Simulation summary

Al$_{0.5}$Mg$_{0.5}$O$_{1.25}$ glass | r2SCAN (remark: a learned potential made the glass) | static dielectric constant 8.99
amorphous Sb22Ge7Se71 | r2SCAN with HSE06's shift (remark: a learned potential made the glass) | refractive index at 1550 nm 2.984
amorphous Al74B26 oxide | r2SCAN (remark: a learned potential made the glass) | static dielectric constant 7.07
amorphous Si82B18 oxide | r2SCAN+rVV10 (remark: a learned potential made the glass) | density 2.126 g/cm³ | Young's modulus 55.8 GPa | mean coordination of the cations 3.81 | mean bond length 1.583 Å | formation energy -2.90 eV/atom
Ge$_{0.41}$As$_{0.2}$Sb$_{0.08}$Te$_{0.31}$ glass | r2SCAN+rVV10 (remark: a learned potential made the glass) | density 5.421 g/cm³ | Young's modulus 34.9 GPa | mean coordination 3.15 | mean bond length 2.614 Å | formation energy 0.0917 eV/atom
In$_{0.4}$Zn$_{0.26}$Al$_{0.23}$Sn$_{0.11}$O$_{1.42}$ glass | r2SCAN with HSE06's shift (remark: a learned potential made the glass) | refractive index at 633 nm 1.993
amorphous Al40Ta36Si24 oxide | r2SCAN (remark: a learned potential made the glass) | formation energy -2.991 eV/atom
Si$_{0.08}$As$_{0.07}$Te$_{0.085}$Se$_{0.765}$ glass | HSE06 (remark: a learned potential made the glass) | computed gap without tail states 2.17 eV
amorphous In31Ga29Zn29Sn11 oxide | r2SCAN+rVV10 (remark: a learned potential made the glass) | density 6.071 g/cm³ | Young's modulus 108 GPa | mean coordination of the cations 5.01 | mean bond length 2.037 Å | formation energy -1.79 eV/atom
Ge$_{0.29}$Sb$_{0.34}$Se$_{0.37}$ glass | r2SCAN with HSE06's shift (remark: a learned potential made the glass; this method failed a lab check: Tauc gap, between like materials) | computed Tauc gap 0.418 eV
amorphous As36Ge28S36 | r2SCAN with HSE06's shift (remark: a learned potential made the glass) | refractive index at 1550 nm 3.018
Sn$_{0.7}$Si$_{0.3}$O$_{2}$ glass | r2SCAN+rVV10 (remark: a learned potential made the glass) | density 5.284 g/cm³ | Young's modulus 99.2 GPa | mean coordination of the cations 5.21 | mean bond length 1.959 Å | formation energy -2.05 eV/atom
amorphous Si37Ta34Hf29 oxide | r2SCAN with HSE06's shift (remark: a learned potential made the glass) | computed Tauc gap 5.18 eV | refractive index at 633 nm 1.822
Si$_{0.3}$Te$_{0.55}$Se$_{0.15}$ glass | r2SCAN with HSE06's shift (remark: a learned potential made the glass; this method failed a lab check: Tauc gap, between like materials) | computed Tauc gap 1.21 eV
Zr$_{0.6}$Ta$_{0.26}$Al$_{0.14}$ glass | r2SCAN (remark: a learned potential made the glass) | density 8.337 g/cm³ | mean coordination 12.3 | mean bond length 3.097 Å | formation energy 0.0221 eV/atom
Nb$_{0.27}$Te$_{0.73}$O$_{2.13}$ glass | r2SCAN (remark: a learned potential made the glass) | static dielectric constant 27.7
silicon-hydrogen glass (67 at.% Si and 33 at.% H, 2.074 g/cm3) | r2SCAN+rVV10 (remark: a learned potential made the glass) | Young's modulus 76.6 GPa | mean coordination 4.01 | mean bond length 2.329 Å | formation energy 0.207 eV/atom | pressure 3.2 GPa
amorphous Ge39Te61 | r2SCAN+rVV10 (remark: a learned potential made the glass) | density 5.524 g/cm³ | Young's modulus 26.4 GPa | formation energy 0.0580 eV/atom
Ge$_{0.06}$As$_{0.4}$Se$_{0.54}$ glass | HSE06 (remark: a learned potential made the glass) | computed gap without tail states 2.20 eV
Fe$_{0.48}$Co$_{0.26}$Nb$_{0.14}$Y$_{0.12}$ glass | r2SCAN (remark: a learned potential made the glass) | density 7.440 g/cm³ | mean coordination 12.3 | mean bond length 2.742 Å | formation energy 0.0999 eV/atom
Si$_{0.06}$Sb$_{0.31}$Te$_{0.06}$Se$_{0.57}$ glass | r2SCAN (remark: a learned potential made the glass) | static dielectric constant 21.4
amorphous In40Ga23W19Zn18 oxide | r2SCAN (remark: a learned potential made the glass) | static dielectric constant 16.2
Al$_{0.38}$Ti$_{0.37}$Hf$_{0.19}$Zr$_{0.06}$O$_{1.81}$ glass | r2SCAN with HSE06's shift (remark: a learned potential made the glass) | computed Tauc gap 4.31 eV | refractive index at 633 nm 2.071
amorphous Ge29Al21Te50 oxide | r2SCAN+rVV10 (remark: a learned potential made the glass) | density 4.689 g/cm³ | Young's modulus 51.7 GPa | mean coordination of the cations 4.16 | mean bond length 1.852 Å | formation energy -1.67 eV/atom
Ge$_{0.31}$Se$_{0.48}$S$_{0.21}$ glass | r2SCAN with HSE06's shift (remark: a learned potential made the glass) | refractive index at 1550 nm 2.338
amorphous Si50Al29K21 oxide | r2SCAN with HSE06's shift (remark: a learned potential made the glass) | computed Tauc gap 6.33 eV | refractive index at 633 nm 1.485
amorphous Ge25Sb13Ga11Te51 | r2SCAN+D3 (remark: a learned potential made the glass) | formation energy -0.0340 eV/atom
Si-C glass (29 at.% C, balance Si, 2.184 g/cm3) | r2SCAN (remark: a learned potential made the glass) | static dielectric constant 15.8
Si$_{0.65}$La$_{0.21}$Al$_{0.14}$O$_{1.82}$ glass | r2SCAN+rVV10 (remark: a learned potential made the glass) | density 3.333 g/cm³ | Young's modulus 67.9 GPa | mean coordination of the cations 4.61 | mean bond length 1.920 Å | formation energy -3.17 eV/atom
zirconium hafnium lutetium oxynitride glass (Hf/(Zr+Hf+Lu) = 0.34, Lu/(Zr+Hf+Lu) = 0.31, N/(N+O) = 0.49) | r2SCAN with HSE06's shift (remark: a learned potential made the glass) | computed Tauc gap 3.12 eV | refractive index at 633 nm 2.473
amorphous Hf49Si30Nb16Ta5 oxide | r2SCAN (remark: a learned potential made the glass) | static dielectric constant 14.2
amorphous Si32Ge21Ag10Se37 | r2SCAN with HSE06's shift (remark: a learned potential made the glass; this method failed a lab check: Tauc gap, between like materials) | computed Tauc gap 0.725 eV